First-principles data

Sn$_{2}$S$_{3}$Se (P3m1), biaxial ε$_{∥}$ = +1.5%, (11-20) plane by LDA -> calculated E$_{g}$ 0.4 eV
HfSe$_{2}$, freestanding sheet by HSEsol -> calculated E$_{g}$ 1.3 eV
Cd2SSe (P4/mmm), started as P4/mmm by revPBE -> calculated E$_{g}$ 0.0 eV
CuBr$_{2}$ (P-3m1) by HSE06 -> calculated E$_{g}$ 0.0 eV
LuYAl2O6 (P4/mmm) by HSE06 -> calculated E$_{g}$ 4.5 eV
Hf$_{6}$BSnSi (P-6) by PBEsol -> calculated E$_{g}$ 0.0 eV
Na$_{2}$KS$_{3}$ (Amm2), +2.25% uniaxial deformation along [100] by PBE -> calculated E$_{g}$ 1.1 eV
trigonal Ga4TeSeS2 (P3m1) by PBE+D3(BJ) (remark: doubtful: the gap is so narrow that the bands may be crossed or inverted) -> calculated E$_{g}$ 0.1 eV